DFT results

Hf8Rh2O (C2/m) was studied in r2SCAN, where its mean interband ε2 from 800 to 2500 nm equals 42.
Within r2SCAN, SrMg4Au (Pmma, No. 51) is found to have a colour CIELAB (L*) of 88, a colour CIELAB (a*) of -2, a colour CIELAB (b*) of -1 and a colour CIELAB (C*) of 2.
Within r2SCAN shifted to the HSE06 gap, Fr2NaMnH6 (P-3m1, No. 164) is found to have a calculated onset above band gap of 0.10 eV, an onset of direct absorption at 10 per μm of 5.56 eV, a direct absorption at 589 nm of 0.00 per μm and an efficiency of an ideal solar cell 0.5 μm thick by direct absorption of 8.5 %.
Within r2SCAN, Ba2Pt6InGe (C2/m, No. 12) is found to have a states at the Fermi level per eV per atom of its element (Ba 5d) of 0.15, a states at the Fermi level per eV per atom of its element (Pt 5d) of 0.23, a states at the Fermi level per eV per atom of its element (In 5s) of 0.071, a states at the Fermi level per eV per atom of its element (In 5p) of 0.31, a states at the Fermi level per eV per atom of its element (Ge 4s) of 0.053 and a states at the Fermi level per eV per atom of its element (Ge 4p) of 0.33.
Within r2SCAN, Y2NiGe6 (Amm2, No. 38) (remark: metallic, and in good metals electrons carry most of the heat) is found to have a bulk over shear modulus of 1.44, a longitudinal sound speed of 5.18 km/s, a transverse sound speed of 3.11 km/s, a mean sound speed of 3.44 km/s, a Debye temperature of 383 K and a minimum lattice thermal conductivity of 0.89 W/(m K).
AgIn2GaSn (P4/nmm, No. 129) was studied in r2SCAN, where its mean Bader basin volume (Ag) equals 21.8 Å³, its mean Bader basin volume (In) equals 23.6 Å³, its mean Bader basin volume (Ga) equals 20.2 Å³ and its mean Bader basin volume (Sn) equals 26.8 Å³.
PtC10N2H8Cl4 (P-1, No. 2) was studied in r2SCAN+rVV10, where its shear modulus equals 6.3 GPa, its Young's modulus equals 16.5 GPa, its Poisson ratio equals 0.31, its density equals 2.66 g/cm³, its hydrostatic bulk modulus equals 13.6 GPa and its universal anisotropy index equals 4.2.
Within r2SCAN+rVV10, Bi4CuTe7 (P-3m1, No. 164) is found to have a volume of 32 Å³/atom.
Hf2GeSb (R3m) was studied in r2SCAN, where its states at the Fermi level equals 0.50 per eV per atom.
CsRb2SbI6 (R3, No. 146) was studied in r2SCAN+rVV10, where its nearest neighbours (Sb–I) equals 3.01 Å, its nearest neighbours (Rb–I) equals 3.60 Å and its nearest neighbours (Cs–I) equals 3.66 Å.
Sc6PtAl5 (Cmmm, No. 65) was studied in r2SCAN, where its reflectance (450 nm) equals 50 %, its reflectance (550 nm) equals 55 %, its reflectance (633 nm) equals 57 % and its reflectance (650 nm) equals 57 %.
Yb5Co4Ge10 (P4/mbm, No. 127) was studied in r2SCAN, where its volume equals 18 Å³/atom.